Ca4Ni3V(P2O7)4 (P1) by r2SCAN+U -> formation energy -2.6 eV atom⁻¹
SrLaAlTiO6 (P4mm) by HSE -> formation energy -3.3 eV atom⁻¹
yttrium tungsten nitride Y2WN4 (Pnma) by HSE -> formation energy -1.3 eV atom⁻¹
sodium metabismuthate (NaBiO3) (P-31c) by HSE -> formation energy -1.1 eV atom⁻¹
cesium stannate (Cs2SnO3) (Cmc2_1) by r²SCAN -> formation energy -1.7 eV atom⁻¹
SiB2O5 (Pna2_1) by r²SCAN -> formation energy -2.7 eV atom⁻¹
LaCoC2 (Amm2) by r²SCAN -> formation energy -0.3 eV atom⁻¹
La12Nb4O27Se (P1) by r²SCAN -> formation energy -3.5 eV atom⁻¹
BaNb2O6 (Pbam) by r2SCANh -> formation energy -3.1 eV atom⁻¹
GdCu8Cd3GaGe3Te4Se12 (Pm) by r2SCAN+rVV10 -> formation energy -0.5 eV atom⁻¹
Zr7W16SbO64 (R3) by r²SCAN -> formation energy -2.6 eV atom⁻¹
Mg11BeSnSi11As24 (P1) by r2SCANh -> formation energy -0.4 eV atom⁻¹